r2SCAN run on TaAgAl2 (P4/mmm) finished: tantalum 5d density of states at the Fermi energy per eV per tantalum atom = 0.62, silver 4d density of states at the Fermi energy per eV per silver atom = 0.042, aluminum 3p density of states at the Fermi energy per eV per aluminum atom = 0.095
r²SCAN shifted to the HSE06 gap run on Pb2(SO4)F2 (C2/c) finished: long-wavelength refractive index = 1.88, ion-clamped dielectric constant = 3.52, refractive index at 589 nm = 1.91, optical birefringence (λ → ∞) = 0.020, birefringence at 589 nm = 0.021, Abbe value = 37 [expt.: refractive index = 1.873 (grandreefite, single crystal, at 589 nm, middle principal value)]
r2SCAN run on Cs2Te2O5 (Pbca) finished: 2p-projected electron count per O site in the occupied bands = 5.1, DOS-weighted average of E − E_VBM over occupied O 2p states = -2.24 eV
r²SCAN+U run on Y3MoO6 (R-3) finished: 11 component of the elastic stiffness tensor in Voigt notation = 258 GPa, 12 component of the elastic stiffness tensor in Voigt notation = 105 GPa, 13 component of the elastic stiffness tensor in Voigt notation = 129 GPa, 33 component of the elastic stiffness tensor in Voigt notation = 198 GPa, 44 component of the elastic stiffness tensor in Voigt notation = 59.8 GPa, 14 component of the elastic stiffness tensor in Voigt notation = -0.4 GPa